{"formula": "orthorhombic CsAlSe2 (cesium aluminum selenide)", "sg": "Ama2", "xc": "EV93", "conduction-band effective mass [m0]": 0.36}
{"formula": "tetragonal intermetallic PdAuAgSn", "sg": "I-4m2", "xc": "MS2", "remark": "doubtful: it includes the strain energy of another functional's geometry", "E_form [eV atom⁻¹]": -0.3}
{"formula": "rhombohedral VSe2 (vanadium selenide)", "sg": "R3m", "xc": "MGGAC", "total magnetic moment per atom [Bohr magnetons per atom]": 0.3}
{"formula": "Li2IBr", "sg": "I-42d", "xc": "r2SCAN+D3(BJ)-ATM", "volume [A^3/atom]": 28}
{"formula": "hexagonal LaTeF", "sg": "P63/mmc", "xc": "HSE06", "calculated VBM–CBM gap [eV]": 1.7}
{"formula": "tetragonal TlAlF4 (thallium aluminum fluoride)", "sg": "P4/mmm", "xc": "RPA@r2SCAN", "E_form [eV atom⁻¹]": -3.2}
{"formula": "orthorhombic AsOF", "sg": "Pna21", "case": "uniaxial strain ε = +1% along [001]", "xc": "r2SCAN+D3(BJ)", "unit-cell parameter a [Å]": 5.943, "lattice constant b [Å]": 7.759, "cell length c [Å]": 4.370, "ρ [g/cm³]": 3.624, "average distance from each atom to its closest neighbor [Å]": 1.769, "shortest O–neighbor distance in the first coordination shell [Å]": 1.773}
{"formula": "tetragonal intermetallic NiAg2In", "sg": "I4/mmm", "xc": "HSE06", "remark": "without LO-TO splitting", "maximum zone-center phonon frequency (no LO-TO splitting) [1/cm]": 176}